- orthorhombic Co2NiPd (space group Pmm2, orthorhombic): TASK D(E) averaged from about 0.4 eV below to about 0.4 eV above E_F 0.879 states/eV per atom, spin polarization near the Fermi level -73.12 %, largest on-site spin moment 2.051 Bohr magnetons
- hexagonal LaSF (lanthanum fluoride sulfide) (space group P-6m2, hexagonal), (11-20) face, 12.3 Å thick: HSE06 specific surface energy 0.85 J/m^2
- monoclinic Br3CsZn (space group C2/m, monoclinic): PBEsol electron band mass 0.35 m_0
- hexagonal CeHg3 (space group P6_3/mmc, hexagonal), (0001) face, 7.4 Å thick: PBEsol mean nearest-neighbour distance 3.126 Å, film thickness measured between the outermost atomic centers 4.999 Å, shortest nearest-neighbor distance 3.105 Å
- tetragonal AuLi2Sn2 (space group I4_1/amd, tetragonal), (001) face, 4.9 Å thick: HSE06 (remark: doubtful: it includes the strain energy of another functional's geometry) specific surface energy 0.90 J/m^2
- Zn3V2O8 (space group Cmce), Pb substituting for V, 1 in 4: r2SCAN largest on-site spin moment 0.178 Bohr magnetons
- cubic Ba2CaMnO6 (space group Fm-3m, cubic), Fe(Mn) defect, on 1 of 4 sublattice sites: HSE06 net spin magnetic moment per cell 5.01 Bohr magnetons, largest on-site spin moment 2.820 Bohr magnetons
- monoclinic As4Te3 (space group C2/m, monoclinic): rev-vdW-DF2 a 6.952 Å, unit cell dimension b 4.014 Å, unit cell dimension c 26.29 Å
- rhombohedral BeCd2S4Zn (space group R3m, rhombohedral), (11-20) face, 9.6 Å thick: r2SCAN ionization potential 6.21 eV
- trigonal SSe2Te3Zn6 (space group P3m1, trigonal), neutral V(Zn) defect (site 1 of 6), cell size N_atoms = 36: PBEsol computed largest energy gap near the Fermi level 0.326 eV, computed E_LUMO − E_HOMO 0.000 eV
- ZrMo4 (space group I4/m), (100) surface, 7.2 Å film: r2SCAN+rVV10 D(E) averaged from about 0.2 eV below to about 0.2 eV above E_F 0.822 states/eV per atom
- hexagonal La3NiPt2Sn3 (space group P-62m, hexagonal), (10-10) face, 19.7 Å thick: PBEsol D(E) averaged from about 0.2 eV below to about 0.2 eV above E_F 0.436 states/eV per atom